Calculated properties

Q: What does DFT-r2SCAN give for MgFeCoP2 (space group I-4m2)?
A: The states at the Fermi level is 0.30 per eV per atom.

Q: What does DFT-r2SCAN give for La$_4$N$_3$S (space group R-3m, rhombohedral) (remark: metallic, and in good metals electrons carry most of the heat)?
A: The bulk over shear modulus is 1.94, the longitudinal sound speed is 5.44 km/s, the transverse sound speed is 3.01 km/s, the mean sound speed is 3.35 km/s, the Debye temperature is 366 K and the minimum lattice thermal conductivity is 0.86 W/(m K).

Q: What does r2SCAN+rVV10 give for Rb3CaCe3Se8 (space group R-3m)?
A: The electrons per atom (filled shells, Rb 4p) is 6.0, the band centre from the Fermi level (filled shells, Rb 4p) is -11.07 eV, the electrons per atom (filled shells, Ce 5d) is 2.0, the electrons per atom (filled shells, Ce 4f) is 1.0, the band centre from the Fermi level (filled shells, Ce 4f) is -1.01 eV and the electrons per atom (filled shells, Se 4p) is 4.8.

Task: estimate the DFT-r2SCAN result for PdNi$_2$Sb$_6$ (space group P-31m, trigonal).
Answer: resistivity times mean free path along worst axis 25.8 ×10⁻¹⁶ Ω m²

Task: estimate the DFT-r2SCAN result for Sc6NiSe2 (space group P-62m).
Answer: elastic constant (C11) 125 GPa, elastic constant (C12) 71.4 GPa, elastic constant (C13) 51.0 GPa, elastic constant (C33) 133 GPa and elastic constant (C44) 63.8 GPa

Task: estimate the DFT-HSE06 result for C$_{14}$H$_{14}$N$_4$O$_6$ (space group P-1, triclinic).
Answer: calculated band gap 2.61 eV

Task: estimate the DFT-r2SCAN result for Zn$_5$Ir$_4$ (space group I4/mmm, tetragonal).
Answer: permittivity at 633 nm (ε1) 3.3 and permittivity at 633 nm (ε2) 19

Task: estimate the DFT-r2SCAN result for ScZrZn6 (space group Amm2).
Answer: field gradient Vzz (Sc) 1.11 ×10²¹ V/m², field gradient's asymmetry (Sc) 0.15, quadrupole coupling size (Sc) 5.90 MHz, highest NQR line (Sc) 1.26 MHz, field gradient Vzz (Zr) 5.29 ×10²¹ V/m² and field gradient's asymmetry (Zr) 0.07

Q: What does r2SCAN shifted to the HSE06 gap give for Ba(ClO3)2 (space group Fdd2)?
A: The refractive index at 589 nm (along a) is 1.68, the refractive index at 589 nm (along b) is 1.69 and the refractive index at 589 nm (along c) is 1.61.

Task: estimate the r2SCAN+rVV10 result for niobium trisulfide-I.
Answer: elastic constant (C44) 23.2 GPa, elastic constant (C55) 8.9 GPa, elastic constant (C66) 34.7 GPa, elastic constant (C14) 0.5 GPa, elastic constant (C15) -0.1 GPa and elastic constant (C16) -0.2 GPa

Q: What does r2SCAN+U give for PaCr$_2$CdO$_8$ (space group I-4m2, tetragonal)?
A: The other spins edge below the valence band top is 2.23 eV and the other spins edge above the conduction band bottom is 0.86 eV.

Task: estimate the DFT-r2SCAN result for Lu5In3 (space group P63/mcm).
Answer: unscreened plasma energy of free electrons 2.02 eV, least unscreened plasma energy over polarisations 1.94 eV, lowest plasmon 13.08 eV, plasmonic quality −ε1/ε2 at 633 nm 0.15, sunlight absorbed by an opaque piece 44 % and daylight through a 10 nm film 29 %

Q: What does DFT-r2SCAN give for LaMoN3 (space group Pm)?
A: The nearest neighbours (Mo–N) is 1.77 Å and the nearest neighbours (La–N) is 2.44 Å.

Q: What does DFT-r2SCAN give for SnCoTi$_4$ (space group P4/mcc, tetragonal)?
A: The mean Bader charge (Ti) is 0.88 e, the mean Bader charge (Co) is -2.13 e and the mean Bader charge (Sn) is -1.38 e.

Q: What does r2SCAN+rVV10 give for Zn$_2$KCl$_5$ (space group P2$_1$/m, monoclinic)?
A: The electrons per atom (filled shells, K 3p) is 6.0, the band centre from the valence band top (filled shells, K 3p) is -11.31 eV, the electrons per atom (filled shells, Zn 3d) is 10, the band centre from the valence band top (filled shells, Zn 3d) is -4.94 eV, the electrons per atom (filled shells, Cl 3p) is 5.7 and the band centre from the valence band top (filled shells, Cl 3p) is -1.42 eV.

Task: estimate the r2SCAN shifted to the HSE06 gap result for Cr$_2$PdKO$_8$ (space group P-3, trigonal).
Answer: refractive index at long wavelengths 2.40, electronic permittivity 5.76, refractive index at 589 nm 2.31, birefringence at long wavelengths 0.229, birefringence at 589 nm 0.486 and onset of direct absorption at 1 per μm 1.77 eV

Task: estimate the DFT-r2SCAN result for ZnTi(SO4)3 (space group #161).
Answer: field gradient Vzz (Zn) -1.20 ×10²¹ V/m², field gradient's asymmetry (Zn) 0.00, quadrupole coupling size (Zn) 3.54 MHz, highest NQR line (Zn) 1.06 MHz, field gradient Vzz (Ti) -0.60 ×10²¹ V/m² and field gradient's asymmetry (Ti) 0.00

Task: estimate the r2SCAN+rVV10 result for Bi$_2$TlBr$_7$ (space group P-1, triclinic).
Answer: electrons per atom (filled shells, Br 4p) 5.4 and band centre from the valence band top (filled shells, Br 4p) -1.47 eV

Task: estimate the DFT-r2SCAN result for Rh$_2$CoScC (space group P4/mmm, tetragonal).
Answer: volume 12.7 Å³ per atom

Q: What does r2SCAN with spin–orbit coupling give for inverse perovskite strontium lithium hydride (space group Pm-3m, cubic)?
A: The valence spin splitting is 0.00 meV, the valence spin splitting coefficient α is 0.00 eV Å, the conduction spin splitting is 0.00 meV and the conduction spin splitting coefficient α is 0.00 eV Å.

Task: estimate the DFT-r2SCAN result for BaPt2In5 (space group Immm).
Answer: unscreened plasma energy of free electrons 4.53 eV, least unscreened plasma energy over polarisations 3.93 eV, lowest plasmon 11.59 eV, plasmonic quality −ε1/ε2 at 633 nm 0.55, sunlight absorbed by an opaque piece 37 % and daylight through a 10 nm film 25 %

Task: estimate the DFT-r2SCAN result for lithium hexafluorohafnate (space group P-31m, trigonal).
Answer: gap slope with pressure 9.0 meV/GPa, calculated gap slope with log volume -0.60 eV, calculated least direct gap slope with log volume -0.68 eV and hydrostatic bulk modulus 66.4 GPa

Q: What does DFT-r2SCAN give for AuPd$_4$Fe (space group Pmmm, orthorhombic)?
A: The calculated band gap is 0.00 eV.

Q: What does r2SCAN+rVV10 give for CaLaAgTe3 (space group P21/m)?
A: The electron density of states mass is 0.50 m_e, the effective density of conduction states at 300 K is 8.9e+18 per cm³, the distance to the next conduction band is 0.25 eV, the hole mass is 0.63 m_e, the hole density of states mass is 0.78 m_e and the effective density of valence states at 300 K is 1.7e+19 per cm³.